Computed values

V2N (P-31m, #162), rhodium dopant on a nitrogen site, lowest-energy inequivalent site
functional: PBEsol on r²SCAN geometries
remark: not checked against measurements
solution energy (against bulk Rh and N2): 6.56 eV

ZnSe, silicon dopant on a selenium site, uncharged, 2 unpaired e⁻
functional: r2SCAN
remark: rough, as its electronic state depends on the k-points
distance from Si to Zn (the nearest Zn): 2.37 Å
stretching force constant between Si and Zn (the nearest Zn): 4.2 eV/Å²
distance from Si to Zn (the 2nd to 3rd nearest Zn): 2.43 Å
stretching force constant between Si and Zn (the 2nd to 3rd nearest Zn): 2.7 eV/Å²
distance from Si to Zn (the 4th nearest Zn): 2.49 Å
stretching force constant between Si and Zn (the 4th nearest Zn): 2.4 eV/Å²

α-Al2O3 (R-3c), interstitial Mo, charge +1, spin 1/2, about Ci symmetry, nucleus: O with 4 Al at 1.87 to 2.11 Å and 1 Mo at 2.14 Å, 2.14 Å from the atom with the most spin, mean of 2 alike
functional: HSE06
principal ¹⁷O hyperfine value (smallest in size): 2.20 MHz
principal ¹⁷O hyperfine value (middle in size): 2.64 MHz
principal ¹⁷O hyperfine value (largest in size): -5.17 MHz
core-polarization part of the isotropic ¹⁷O hyperfine coupling: 1.22 MHz

otherwise H-terminated Si(110), reaction C2H4(g) → C2H4* (addition to dangling bonds; one C atom bonds to each site) at two top atoms that face each other across a trough (bare Ge and bare Ge), 1.25 nm² supercell
functional: r²SCAN+rVV10
length of the new C-Ge bond in the product (shorter of two): 2.01 Å
length of the new C-Ge bond in the product (longer of two): 2.01 Å

GaN(0001) covered with ¾ Cl per top-layer Ga, one impact of a neutral 15 eV Ar atom, incidence angle 0° from the normal, aiming point displaced 0.1 Å from the centre of the widest gap between the outermost atoms, closest approach of the incident line 0.89 Å to Ga 0.1 Å down and 0.96 Å to N 0.7 Å down from the top, substrate temperature 0 K, depths taken below the uppermost host atom, with negative values above it
functional: r²SCAN molecular dynamics
remark: one trajectory, not a mean
depth of the projectile (at 53.5 fs): -1.13 Å
depth of the projectile (at 59.1 fs): -1.02 Å
depth of the projectile (at 101.2 fs): -1.75 Å
depth of the projectile (at 143.3 fs): -3.03 Å
depth of the projectile (at 162.9 fs): -3.68 Å
depth of the projectile (at 202.2 fs): -5.02 Å

hexagonal La2O3, complex formed by a germanium dopant on a lanthanum site and a nitrogen dopant on an oxygen site, charge +2, on the O site with 4 La at 2.37 to 2.45 Å, atom: O with 1 N at 1.52 Å and 5 La at 2.65 to 2.90 Å, 1.5 Å from the defect
functional: r2SCAN
Bader charge of O (ground state): -0.95 e
change in the Bader charge of O (from the perfect crystal): 0.49 e

ZrO2:Si,Ce (6.25 and 6.25 cat%, respectively) in the monoclinic P21/c phase, zero external stress, random alloy modelled by one Zr28Si2Ce2O64 SQS
functional: r²SCAN+rVV10
remark: not checked against measurements; the monoclinic phase is strongly distorted
energy relative to the polar Pca21 phase: -46.4 meV per formula unit

ZnEt2 adsorbed on Cu(100), with half a layer of Cl in fourfold hollows (c(2×2)), non-dissociative adsorption, θ = 0.99 nm⁻²
functional: vdW-DF2
remark: not checked against measurements
adsorption energy (negative if bound): -0.53 eV

hafnon (HfSiO4), vanadium at an interstitial site, most stable configuration on the diffusion path
functional: r2SCAN
remark: not checked against measurements
relaxation volume (charge +2, Fermi level at the valence band top): 9.8 Å³
relaxation volume (charge +2, Fermi level at the conduction band bottom): 17.8 Å³

zinc blende AlN with C on 4.17% of the anion sites and O on 4.17% of the anion sites, unstrained Al48C2N44O2 supercell
functional: r²SCAN+rVV10
effective coordination number of Al: 4.0
mean bond length of Al: 1.893 Å
effective coordination number of N: 4.0
mean bond length of N: 1.891 Å
effective coordination number of C: 4.0
mean bond length of C: 1.893 Å

AlN(10-10), with one NH2 on each top Al and one H on each top N, reaction N-H* + SiCl4 → N-SiCl3* + HCl (first ligand exchange), 0.93 nm² cell
functional: HSE06-D3(BJ)//r²SCAN+rVV10
remark: r2SCAN+rVV10 missed its lab check on barriers; the saddle may be that of another motion
activation barrier (from the adsorbed state): 0.54 eV
transition-state energy (relative to the separated reactants): -0.70 eV
reverse barrier (from an intermediate): 0.56 eV
overall barrier (largest rise from any state to a later one, desorption included): 0.84 eV

Si, complex formed by zinc at a substitutional site and cobalt at an interstitial site, charge 0, spin 1/2, about Cs symmetry, nucleus: Si with 4 Si at 2.33 to 2.39 Å and 1 Co at 2.46 Å, 2.46 Å from the atom with the most spin
functional: HSE06
remark: the ground state is unsure; may be spin-contaminated; the isotropic part lacks core polarization
principal ²⁹Si hyperfine value (smallest in size): -16.6 MHz
principal ²⁹Si hyperfine value (middle in size): -24.1 MHz
principal ²⁹Si hyperfine value (largest in size): -24.7 MHz

Ga-Zn-O in the amorphous phase (Ga:Zn at. ratio 1:5), O atom (neighbours Ga at 1.82 Å (which has 4 O), Zn at 1.93 Å (4 O), Zn at 1.96 Å (3 O); 2.5 Å from the defect) at an O vacancy (charge 0; the missing O was bonded to 1 Ga and 3 Zn; nearest metals Zn at 1.5 Å, Zn at 1.6 Å, Zn at 1.6 Å, Ga at 2.6 Å and Zn at 3.2 Å)
functional: LAK on r²SCAN geometries
remark: such values missed their lab check; a learned potential made the glass
quadrupole coupling C_Q of ¹⁷O: -4.25 MHz
field-gradient asymmetry η: 0.68

bare (111)-oriented aluminum surface, ordered monolayer of the alkyne C12H5F17 (R-C≡CH → RCC* + ½ H2, R = 1H,1H,2H,2H-perfluorodecyl)
functional: rev-vdW-DF2
remark: this kind of calculation missed its lab check
packing density with the lowest energy per molecule (out of 2.42, 2.9 and 3.63): 2.42 molecules/nm²

amorphous indium gallium zinc oxide with an atomic ratio of In:Ga:Zn = 5:1:6, Zn atom (bonded to 4 O; 2.80 Å from the defect) at interstitial H (charge +1; as a hydroxyl; nearest metals Zn at 2.5 Å, Zn at 2.5 Å, Zn at 2.5 Å, Zn at 2.6 Å and Zn at 2.8 Å)
functional: LAK on r²SCAN geometries
remark: such values missed their lab check; a learned potential made the glass; includes a lasting rearrangement of the glass
quadrupole coupling C_Q of ⁶⁷Zn: 25.0 MHz

hexagonal BN, complex formed by a beryllium dopant on a boron site and a nitrogen monovacancy, expt. lattice, defect charge -1, total spin 1/2, symmetry ≈ C2v
functional: HSE06
net spin on all the B atoms: 0.79 electrons
net spin on all the Be atoms: 0.09 electrons
net spin on all the N atoms: 0.12 electrons

elementary step NH3(ads) + Cl(ads) → NH2(ads) + HCl(ads) on C54-TiSi2(131) (Si/Ti termination, axes a < b < c)
functional: r²SCAN+rVV10//rev-vdW-DF2
remark: the same calculation in rev-vdW-DF2 missed its lab check; freeing the products takes more than this barrier; a reactant or product has no intact minimum
activation barrier from the separately adsorbed reactants: 2.34 eV

otherwise clean GaN(10-10) surface, reaction NH3(g) + CH3* → NH2* + CH4(g) (exchange with a surface group; the molecule's H atom bonds to the surface group's C atom, and the rest of the molecule stays on the surface) at a surface B atom next to N, H bonded to a neighbouring N, A = 1.32 nm² per cell
functional: r²SCAN+rVV10
H-C distance at the transition state (a bond that the reaction forms): 1.33 Å
N-H distance at the transition state (a bond that the reaction breaks): 1.43 Å
B-C distance at the transition state (a bond that the reaction breaks): 2.16 Å
lower bound on the transition state's imaginary frequency: 1223 cm-1

gaseous TeMeBr, name: bromo(methyl)tellurium
functional: G0W0@ωB97X-D3(BJ)//ωB97X-D3(BJ)
binding energy of occupied level 1 (counted from the highest, with levels of like energy grouped): 8.1 eV

In-Ga-O in the amorphous phase (In:Ga at. ratio 1:5), O atom (neighbours Ga at 1.85 Å (which has 3 O), Ga at 1.92 Å (4 O), Ga at 2.05 Å (5 O); 2.36 Å from the defect) at an O vacancy holding one H (charge +1; as H on metal; the missing O was bonded to 3 Ga; nearest metals Ga at 1.7 Å, Ga at 2.1 Å, Ga at 2.2 Å, Ga at 3.4 Å and Ga at 3.6 Å)
functional: LAK ΔSCF on r²SCAN geometries
remark: not checked against measurements; a learned potential made the glass; the structure isn't a minimum in HSE06; without the cell's charged background, about 0.2 eV higher per unit of positive charge
core-level O 1s binding-energy shift (relative to its element's mean in the defect-free film): 0.36 eV

added Rh atom in a-Al3O3N, total charge 0, sample mean over the set of cells
functional: r2SCAN
remark: a learned potential made the glass
Bader charge of Rh (at the start of migration): -0.29 e
net spin moment (at the start of migration): 1 μB
distance from Rh to its nearest atom (at the start of migration): 2.04 Å
strain energy of the glass (at the start of migration): 2.52 eV

vacancy on the C site near the Al2O3-on-4H-SiC(0001) interface, Al2O3 on silicon-face (0001) 4H-SiC, site in the SiC 1.4 Å away from interface 1, with 4 nearest-neighbour Si
functional: HISS
remark: one site in one model; a metastable level in HSE06; the defect moves or rebonds away from this site; the same calculation in HSE06 missed its lab check
transition level above valence band of 4H-SiC (+2/+1): 2.48 eV
transition level above valence band of 4H-SiC (+1/0): 2.37 eV

a single Zr adatom on bare InP(110)
functional: PBEsol
remark: the same calculation in r2SCAN+rVV10 missed its lab check on barriers; the adatom is metastable, as it's lower once it enters or rearranges the surface; it may sink or react before it hops; it lies within the top layers, so is no ordinary adatom
hopping diffusion barrier in the easiest direction: 1.793 eV

O at the (310)[001] Σ5 STGB of bcc W, interstitially segregated, 1.26 solute atoms per square nanometre
functional: PBEsol + Landauer transport
remark: the same calculation in r2SCAN missed its lab check on pure metals' clean boundaries; may not be converged
specific resistance added to the clean boundary's: 0.21 fΩ m²
specific resistance: 1.23 fΩ m²
mean electron reflection probability: 54.0 %
Landauer conductance per area: 0.4377 ×10¹⁵ S/m²

In-Zn-O in the amorphous phase (In:Zn at. ratio 2:1), In atom (bonded to 5 O at 2.06 to 2.14 Å), sample 7, generated by quenching, no defect introduced
functional: r²SCAN with semicore states
remark: such values missed their lab check, which had only other elements; a learned potential made the glass
quadrupole coupling C_Q of ¹¹⁵In: 167 MHz

NH3 adsorbed on Ru(10-15) precovered with 1.8 (Cp) per nm², 1.69 nm² cell
functional: rev-vdW-DF2
net Bader charge on the adsorbate: 0.10 e
work function change on adsorption: -0.21 eV
highest harmonic wavenumber of the adsorbate: 3440 cm-1

CH3CHO* dissociation to CH3CO* + H* at the (111) surface of platinum
functional: harmonic transition-state theory on r²SCAN+rVV10//rev-vdW-DF2
remark: the same calculation in rev-vdW-DF2 missed its lab check on barriers
log10 of the forward rate constant in s⁻¹ (200 °C): 11.9
log10 of the forward rate constant in s⁻¹ (300 °C): 12.1
log10 of the forward rate constant in s⁻¹ (400 °C): 12.2
log10 of the backward rate constant in s⁻¹ (300 °C, per site at unit coverages): 1.7
log10 of the reaction probability per collision from the gas (300 °C): 0.0

the gas-phase dissociative electron attachment e⁻ + ScCp2H → ScCp2 + H⁻
functional: B2GP-PLYP-D3(BJ)//ωB97X-D3(BJ)
remark: not checked against measurements
thermochemical threshold energy at 0 K: 2.41 eV

amorphous indium gallium zinc oxide with an atomic ratio of In:Ga:Zn = 1:2:1, In atom (bonded to 5 O; 3.96 Å from the defect) at an O vacancy with one H 3.9 Å away (charge -1; as H on metal; the missing O was bonded to 2 Ga and 1 Zn; the metals nearest to the vacant site are Ga at 1.3 Å, Ga at 2.1 Å, In at 2.1 Å, Ga at 3.3 Å and Ga at 3.4 Å)
functional: HSE06 on r²SCAN geometries
remark: such values missed their lab check, which had only other elements; a learned potential made the glass; metals trap two of the electrons, and in HSE06 such forms are almost never as stable as charge +1
quadrupole coupling C_Q of ¹¹⁵In: 307 MHz

NH2 adsorbed on Cl-precovered Rh(211) with 5.6 Cl atoms per nm², supercell area of 1.07 nm²
functional: optB88-vdW//rev-vdW-DF2
remark: the same calculation in rev-vdW-DF2 missed its lab check on clean surfaces
formation energy (against NH3(g) and H2(g)): -0.41 eV
change in adsorption energy from the clean surface (positive if weaker): 0.58 eV

bilayer of GaSe-type Ga2SeTe (Se-Ga-Ga-Te from the bottom) with its upper layer shifted 7/12 of the cell's long diagonal from AbbA AbbA stacking, sites lettered from the bottom, anions in capitals, AbbA BccB is at 1/3
functional: r²SCAN+rVV10
remark: not checked against measurements
energy relative to AbbA BccB stacking: 12.46 meV per unit cell
interlayer spacing between the facing atomic planes: 3.511 Å
electrostatic potential step (vacuum above minus below): 698.9 mV

entrance-channel complex of gas-phase protonolysis, SnCl2 + HN(CH3)2 → Sn(N(CH3)2)Cl + HCl, spin multiplicity 1
functional: ωB97X-D3(BJ)
H-Cl distance (bond that the reaction forms): 2.98 Å
H-Cl Mayer bond order (bond that the reaction forms): 0.00